r2SCAN predicts that niobium cobalt boride (Nb<sub>2</sub>Co<sub>3</sub>B<sub>2</sub>) (#12) has a bare plasma frequency ω<sub>pl</sub> of 2.98 eV, an RMS Fermi velocity of 2.50 ×10⁵ m/s, a product of resistivity and mean free path of 15.1 ×10⁻¹⁶ Ω m², a min. plasma freq. of 2.56 eV, a highest plasma frequency ω<sub>p</sub> in any direction of 3.47 eV and a product of resistivity and electron mean free path along the most favourable axis of 11.6 ×10⁻¹⁶ Ω m². r²SCAN+rVV10 predicts that palladium vanadium telluride (PdV<sub>2</sub>Te<sub>6</sub>) (#12) has a bare plasma frequency ω<sub>pl</sub> of 1.85 eV, an RMS Fermi velocity of 3.54 ×10⁵ m/s, a product of resistivity and mean free path of 53.5 ×10⁻¹⁶ Ω m², a min. plasma freq. of 1.05 eV, a highest plasma frequency ω<sub>p</sub> in any direction of 2.69 eV and a product of resistivity and electron mean free path along the most favourable axis of 26.9 ×10⁻¹⁶ Ω m². r2SCAN gives iron cobalt silicide (Fe<sub>3</sub>Co<sub>3</sub>Si<sub>2</sub>) (#160) a bare plasma frequency ω<sub>pl</sub> of 5.12 eV, an RMS Fermi velocity of 7.76 ×10⁵ m/s, a product of resistivity and mean free path of 15.1 ×10⁻¹⁶ Ω m², a min. plasma freq. of 4.64 eV, a highest plasma frequency ω<sub>p</sub> in any direction of 5.34 eV and a product of resistivity and electron mean free path along the most favourable axis of 13.9 ×10⁻¹⁶ Ω m². r²SCAN+rVV10 predicts that Ba2RhN (P4/mmm) has a bare plasma frequency ω<sub>pl</sub> of 3.47 eV, an RMS Fermi velocity of 4.85 ×10⁵ m/s, a product of resistivity and mean free path of 21.0 ×10⁻¹⁶ Ω m², a min. plasma freq. of 1.99 eV, a highest plasma frequency ω<sub>p</sub> in any direction of 5.31 eV and a product of resistivity and electron mean free path along the most favourable axis of 9.87 ×10⁻¹⁶ Ω m². r2SCAN predicts that lanthanum nickel silicide (La<sub>3</sub>Ni<sub>2</sub>Si<sub>4</sub>) (#12) has a bare plasma frequency ω<sub>pl</sub> of 2.57 eV, an RMS Fermi velocity of 3.05 ×10⁵ m/s, a product of resistivity and mean free path of 24.8 ×10⁻¹⁶ Ω m², a min. plasma freq. of 1.83 eV, a highest plasma frequency ω<sub>p</sub> in any direction of 3.07 eV and a product of resistivity and electron mean free path along the most favourable axis of 18.6 ×10⁻¹⁶ Ω m². r2SCAN predicts that the Ba-Sr-Ga compound Ba<sub>2</sub>SrGa<sub>2</sub> (#164) has a bare plasma frequency ω<sub>pl</sub> of 0.92 eV, an RMS Fermi velocity of 2.75 ×10⁵ m/s, a product of resistivity and mean free path of 188 ×10⁻¹⁶ Ω m², a min. plasma freq. of 0.81 eV, a highest plasma frequency ω<sub>p</sub> in any direction of 0.98 eV and a product of resistivity and electron mean free path along the most favourable axis of 167 ×10⁻¹⁶ Ω m². r2SCAN gives the Ba-Rh-Ga compound Ba<sub>4</sub>RhGa<sub>3</sub> (#25) a bare plasma frequency ω<sub>pl</sub> of 2.06 eV, an RMS Fermi velocity of 2.69 ×10⁵ m/s, a product of resistivity and mean free path of 34.4 ×10⁻¹⁶ Ω m², a min. plasma freq. of 1.37 eV, a highest plasma frequency ω<sub>p</sub> in any direction of 2.57 eV and a product of resistivity and electron mean free path along the most favourable axis of 25.6 ×10⁻¹⁶ Ω m². r2SCAN predicts that the Sc-Ir-Zn compound Sc<sub>4</sub>Ir<sub>3</sub>Zn (#139) has a bare plasma frequency ω<sub>pl</sub> of 3.68 eV, an RMS Fermi velocity of 4.62 ×10⁵ m/s, a product of resistivity and mean free path of 18.1 ×10⁻¹⁶ Ω m², a min. plasma freq. of 3.54 eV, a highest plasma frequency ω<sub>p</sub> in any direction of 3.94 eV and a product of resistivity and electron mean free path along the most favourable axis of 15.7 ×10⁻¹⁶ Ω m². r2SCAN predicts that the Ir-Cu-Zn compound IrCu<sub>4</sub>Zn<sub>5</sub> (#123) has a bare plasma frequency ω<sub>pl</sub> of 6.60 eV, an RMS Fermi velocity of 9.22 ×10⁵ m/s, a product of resistivity and mean free path of 11.1 ×10⁻¹⁶ Ω m², a min. plasma freq. of 5.09 eV, a highest plasma frequency ω<sub>p</sub> in any direction of 7.24 eV and a product of resistivity and electron mean free path along the most favourable axis of 9.29 ×10⁻¹⁶ Ω m². r2SCAN predicts that Sc5Ir6Sn (Immm) has a bare plasma frequency ω<sub>pl</sub> of 3.29 eV, an RMS Fermi velocity of 4.74 ×10⁵ m/s, a product of resistivity and mean free path of 23.3 ×10⁻¹⁶ Ω m², a min. plasma freq. of 1.40 eV, a highest plasma frequency ω<sub>p</sub> in any direction of 3.94 eV and a product of resistivity and electron mean free path along the most favourable axis of 16.8 ×10⁻¹⁶ Ω m². r2SCAN predicts that lutetium ruthenium oxide (Lu<sub>6</sub>RuO<sub>12</sub>) (#148) has a bare plasma frequency ω<sub>pl</sub> of 0.93 eV, an RMS Fermi velocity of 0.87 ×10⁵ m/s, a product of resistivity and mean free path of 52.5 ×10⁻¹⁶ Ω m², a min. plasma freq. of 0.92 eV, a highest plasma frequency ω<sub>p</sub> in any direction of 0.96 eV and a product of resistivity and electron mean free path along the most favourable axis of 50.0 ×10⁻¹⁶ Ω m². r2SCAN gives the Ca-Pd-Zn compound Ca<sub>2</sub>PdZn (#11) a bare plasma frequency ω<sub>pl</sub> of 4.39 eV, an RMS Fermi velocity of 5.66 ×10⁵ m/s, a product of resistivity and mean free path of 15.8 ×10⁻¹⁶ Ω m², a min. plasma freq. of 3.42 eV, a highest plasma frequency ω<sub>p</sub> in any direction of 5.35 eV and a product of resistivity and electron mean free path along the most favourable axis of 11.2 ×10⁻¹⁶ Ω m². r2SCAN predicts that calcium magnesium germanide (Ca<sub>3</sub>Mg<sub>4</sub>Ge<sub>4</sub>) (#71) has a bare plasma frequency ω<sub>pl</sub> of 1.27 eV, an RMS Fermi velocity of 3.54 ×10⁵ m/s, a product of resistivity and mean free path of 114 ×10⁻¹⁶ Ω m², a min. plasma freq. of 0.70 eV, a highest plasma frequency ω<sub>p</sub> in any direction of 1.48 eV and a product of resistivity and electron mean free path along the most favourable axis of 86.4 ×10⁻¹⁶ Ω m². r2SCAN gives the Rh-Al compound Rh<sub>5</sub>Al<sub>6</sub> (#71) a bare plasma frequency ω<sub>pl</sub> of 4.33 eV, an RMS Fermi velocity of 5.78 ×10⁵ m/s, a product of resistivity and mean free path of 17.9 ×10⁻¹⁶ Ω m², a min. plasma freq. of 3.23 eV, a highest plasma frequency ω<sub>p</sub> in any direction of 5.56 eV and a product of resistivity and electron mean free path along the most favourable axis of 10.4 ×10⁻¹⁶ Ω m². r²SCAN+rVV10 predicts that monoclinic Th4SiPTe2 (P2/m) has a bare plasma frequency ω<sub>pl</sub> of 3.21 eV, an RMS Fermi velocity of 4.02 ×10⁵ m/s, a product of resistivity and mean free path of 20.8 ×10⁻¹⁶ Ω m², a min. plasma freq. of 2.04 eV, a highest plasma frequency ω<sub>p</sub> in any direction of 3.78 eV and a product of resistivity and electron mean free path along the most favourable axis of 15.5 ×10⁻¹⁶ Ω m². r2SCAN predicts that molybdenum iridium boride (Mo<sub>2</sub>IrB<sub>2</sub>) (#127) has a bare plasma frequency ω<sub>pl</sub> of 3.75 eV, an RMS Fermi velocity of 4.05 ×10⁵ m/s, a product of resistivity and mean free path of 15.3 ×10⁻¹⁶ Ω m², a min. plasma freq. of 2.73 eV, a highest plasma frequency ω<sub>p</sub> in any direction of 4.17 eV and a product of resistivity and electron mean free path along the most favourable axis of 12.8 ×10⁻¹⁶ Ω m². r²SCAN+rVV10 predicts that Y<sub>8</sub>AsTe<sub>4</sub>S<sub>3</sub> (#166) has a bare plasma frequency ω<sub>pl</sub> of 2.87 eV, an RMS Fermi velocity of 5.49 ×10⁵ m/s, a product of resistivity and mean free path of 35.5 ×10⁻¹⁶ Ω m², a min. plasma freq. of 1.72 eV, a highest plasma frequency ω<sub>p</sub> in any direction of 3.30 eV and a product of resistivity and electron mean free path along the most favourable axis of 27.4 ×10⁻¹⁶ Ω m². r2SCAN gives the Y-Mg-Zn compound YMg<sub>11</sub>Zn (#12) a bare plasma frequency ω<sub>pl</sub> of 4.58 eV, an RMS Fermi velocity of 7.22 ×10⁵ m/s, a product of resistivity and mean free path of 18.1 ×10⁻¹⁶ Ω m², a min. plasma freq. of 4.04 eV, a highest plasma frequency ω<sub>p</sub> in any direction of 5.43 eV and a product of resistivity and electron mean free path along the most favourable axis of 13.4 ×10⁻¹⁶ Ω m². r2SCAN predicts that HfTaW4 (F-43m) has a bare plasma frequency ω<sub>pl</sub> of 5.07 eV, an RMS Fermi velocity of 6.50 ×10⁵ m/s and a product of resistivity and mean free path of 12.9 ×10⁻¹⁶ Ω m². r2SCAN gives the Y-Au-Ga compound YAuGa<sub>3</sub> (#119) a bare plasma frequency ω<sub>pl</sub> of 4.50 eV, an RMS Fermi velocity of 9.10 ×10⁵ m/s, a product of resistivity and mean free path of 23.1 ×10⁻¹⁶ Ω m², a min. plasma freq. of 3.29 eV, a highest plasma frequency ω<sub>p</sub> in any direction of 5.00 eV and a product of resistivity and electron mean free path along the most favourable axis of 20.0 ×10⁻¹⁶ Ω m². r2SCAN gives ordered Ba<sub>1.5</sub>Ca<sub>0.5</sub>Ag (#12) a bare plasma frequency ω<sub>pl</sub> of 1.70 eV, an RMS Fermi velocity of 2.42 ×10⁵ m/s, a product of resistivity and mean free path of 44.8 ×10⁻¹⁶ Ω m², a min. plasma freq. of 1.56 eV, a highest plasma frequency ω<sub>p</sub> in any direction of 1.82 eV and a product of resistivity and electron mean free path along the most favourable axis of 40.8 ×10⁻¹⁶ Ω m². r2SCAN predicts that Cr4MnAl (P4/mmm) has a bare plasma frequency ω<sub>pl</sub> of 2.61 eV, an RMS Fermi velocity of 2.89 ×10⁵ m/s, a product of resistivity and mean free path of 23.2 ×10⁻¹⁶ Ω m², a min. plasma freq. of 2.37 eV, a highest plasma frequency ω<sub>p</sub> in any direction of 3.02 eV and a product of resistivity and electron mean free path along the most favourable axis of 15.3 ×10⁻¹⁶ Ω m². r2SCAN predicts that the Y-Rh-Pt compound Y<sub>4</sub>Rh<sub>2</sub>Pt (#166) has a bare plasma frequency ω<sub>pl</sub> of 4.00 eV, an RMS Fermi velocity of 5.55 ×10⁵ m/s, a product of resistivity and mean free path of 17.5 ×10⁻¹⁶ Ω m², a min. plasma freq. of 3.85 eV, a highest plasma frequency ω<sub>p</sub> in any direction of 4.07 eV and a product of resistivity and electron mean free path along the most favourable axis of 17.1 ×10⁻¹⁶ Ω m². r2SCAN predicts that La3In2Ga2 (C2/m) has a bare plasma frequency ω<sub>pl</sub> of 2.68 eV, an RMS Fermi velocity of 3.58 ×10⁵ m/s, a product of resistivity and mean free path of 26.3 ×10⁻¹⁶ Ω m², a min. plasma freq. of 2.16 eV, a highest plasma frequency ω<sub>p</sub> in any direction of 3.31 eV and a product of resistivity and electron mean free path along the most favourable axis of 18.9 ×10⁻¹⁶ Ω m².